Calculations on an amorphous P₀.₇Y₀.₃O₁.₆N₀.₄ gate dielectric on GaN with r²SCAN (remark: a learned potential made the glass) yield an insulator density of 2.954 g/cm³ and an insulator's optical permittivity of 2.675.
Calculations on an amorphous Ba₀.₆Ti₀.₄O₁.₂N₀.₁₃ gate dielectric on GaN with r²SCAN (remark: a learned potential made the glass) yield an insulator density of 4.496 g/cm³ and an insulator's optical permittivity of 3.584.
Calculations on amorphous Hf0.7Nd0.3O1.85 on 4H-SiC with r²SCAN (remark: a learned potential made the glass) yield an insulator density of 8.318 g/cm³ and an insulator's optical permittivity of 4.094.
With r²SCAN, we obtain for an amorphous Ti₀.₈Nb₀.₂O₂.₁ gate dielectric on GaN (remark: a learned potential made the glass) an insulator density of 3.519 g/cm³ and an insulator's optical permittivity of 4.627.
With r²SCAN, we obtain for an amorphous SiO₂ gate dielectric on GaSb (remark: a learned potential made the glass; this method failed its lab check) an insulator density of 2.308 g/cm³ and an insulator's optical permittivity of 2.179.
Calculations on an amorphous Y₀.₉Ta₀.₁O₁.₆ gate dielectric on 1L MoSe₂ with r²SCAN (remark: a learned potential made the glass; this method failed its lab check) yield an insulator density of 5.282 g/cm³ and an insulator's optical permittivity of 3.793.
With r²SCAN, we obtain for an amorphous Si₀.₈Zr₀.₂O₂ gate dielectric on Si (remark: a learned potential made the glass; this method failed its lab check) an insulator density of 2.627 g/cm³ and an insulator's optical permittivity of 2.398.
With r²SCAN, we obtain for an amorphous LaO₁.₀₉N₀.₂₇ gate dielectric on 1L WS₂ (remark: a learned potential made the glass; this method failed its lab check) an insulator density of 5.848 g/cm³ and an insulator's optical permittivity of 4.735.
With r²SCAN, we obtain for an amorphous Ga₀.₆Ti₀.₄O₁.₄₆N₀.₁₆ gate dielectric on 4H-SiC (remark: a learned potential made the glass) an insulator density of 4.162 g/cm³ and an insulator's optical permittivity of 4.057.
With r²SCAN, we obtain for amorphous Ta2Ti2O9 on monolayer MoS2 (remark: a learned potential made the glass; this method failed its lab check) an insulator density of 5.246 g/cm³ and an insulator's optical permittivity of 4.205.
With r²SCAN, we obtain for an amorphous B₂Sr₂O₅ gate dielectric on InAs (remark: a learned potential made the glass; this method failed its lab check) an insulator density of 3.361 g/cm³ and an insulator's optical permittivity of 2.553.
With r²SCAN, we obtain for amorphous Hf0.9Sc0.1O1.95 on Si (remark: a learned potential made the glass; this method failed its lab check) an insulator density of 8.464 g/cm³ and an insulator's optical permittivity of 4.087.
Calculations on amorphous Zn0.9Ga0.1O0.76N0.19 on GaN with r²SCAN (remark: a learned potential made the glass) yield an insulator density of 5.227 g/cm³ and an insulator's optical permittivity of 4.895.
Calculations on amorphous Ga0.5Si0.5O1.07N0.46 on monolayer MoS2 with r²SCAN (remark: a learned potential made the glass; this method failed its lab check) yield an insulator density of 3.483 g/cm³ and an insulator's optical permittivity of 3.015.
Calculations on an amorphous Zr₀.₆Nb₀.₄O₂.₂ gate dielectric on 4H-SiC with r²SCAN (remark: a learned potential made the glass) yield an insulator density of 4.490 g/cm³ and an insulator's optical permittivity of 4.114.
Calculations on amorphous Hf0.9Y0.1O1.95 on monolayer WS2 with r²SCAN (remark: a learned potential made the glass; this method failed its lab check) yield an insulator density of 8.477 g/cm³ and an insulator's optical permittivity of 4.051.
With r²SCAN, we obtain for an amorphous Sr₀.₆La₀.₄O₁.₂ gate dielectric on 4H-SiC (remark: a learned potential made the glass) an insulator density of 4.773 g/cm³ and an insulator's optical permittivity of 3.471.
Calculations on an amorphous Y₀.₉La₀.₁O₁.₅ gate dielectric on Si₃Ge with r²SCAN (remark: a learned potential made the glass; this method failed its lab check) yield an insulator density of 5.035 g/cm³ and an insulator's optical permittivity of 3.780.
With r²SCAN, we obtain for an amorphous Y₀.₆Ta₀.₄O₁.₉ gate dielectric on GaN (remark: a learned potential made the glass) an insulator density of 6.289 g/cm³ and an insulator's optical permittivity of 3.871.
With r²SCAN, we obtain for an amorphous Si₀.₆Al₀.₄O₁.₅₄N₀.₁₇ gate dielectric on 4H-SiC (remark: a learned potential made the glass) an insulator density of 2.423 g/cm³ and an insulator's optical permittivity of 2.402.
Calculations on an amorphous Si₀.₉Mg₀.₁O₁.₉ gate dielectric on InSb with r²SCAN (remark: a learned potential made the glass; this method failed its lab check) yield an insulator density of 2.335 g/cm³ and an insulator's optical permittivity of 2.215.
Calculations on an amorphous La₀.₆Al₀.₄O₁.₅ gate dielectric on GaAs with r²SCAN (remark: a learned potential made the glass; this method failed its lab check) yield an insulator density of 5.110 g/cm³ and an insulator's optical permittivity of 3.589.
With r²SCAN, we obtain for amorphous Be0.8Si0.2O1.2 on Si (remark: a learned potential made the glass; this method failed its lab check) an insulator density of 2.326 g/cm³ and an insulator's optical permittivity of 2.467.
With r²SCAN, we obtain for an amorphous Y₀.₆Ga₀.₄O₁.₅ gate dielectric on Ge (remark: a learned potential made the glass; this method failed its lab check) an insulator density of 5.062 g/cm³ and an insulator's optical permittivity of 3.655.
Calculations on an amorphous GaLaO₃ gate dielectric on 1L WSe₂ with r²SCAN (remark: a learned potential made the glass; this method failed its lab check) yield an insulator density of 5.607 g/cm³ and an insulator's optical permittivity of 3.736.
With r²SCAN, we obtain for an amorphous Mg₀.₇Hf₀.₃O₁.₃ gate dielectric on GaN (remark: a learned potential made the glass) an insulator density of 5.459 g/cm³ and an insulator's optical permittivity of 3.300.
With r²SCAN, we obtain for amorphous In2Ti2O7 on Si (remark: a learned potential made the glass; this method failed its lab check) an insulator density of 5.030 g/cm³ and an insulator's optical permittivity of 4.481.
Calculations on amorphous Hf0.7In0.3O1.85 on GaN with r²SCAN (remark: a learned potential made the glass) yield an insulator density of 8.257 g/cm³ and an insulator's optical permittivity of 4.068.
With r²SCAN, we obtain for an amorphous B₀.₆Si₀.₄O₁.₂₄N₀.₃₁ gate dielectric on 4H-SiC (remark: a learned potential made the glass) an insulator density of 2.010 g/cm³ and an insulator's optical permittivity of 2.338.
Calculations on an amorphous YO₀.₉₁N₀.₃₉ gate dielectric on 1L MoS₂ with r²SCAN (remark: a learned potential made the glass; this method failed its lab check) yield an insulator density of 4.781 g/cm³ and an insulator's optical permittivity of 4.551.
With r²SCAN, we obtain for an amorphous CaZrO₃ gate dielectric on 4H-SiC (remark: a learned potential made the glass) an insulator density of 4.048 g/cm³ and an insulator's optical permittivity of 3.629.
Calculations on an amorphous Ta₀.₇Dy₀.₃O₂.₂ gate dielectric on GaN with r²SCAN (remark: a learned potential made the glass) yield an insulator density of 7.569 g/cm³ and an insulator's optical permittivity of 3.938.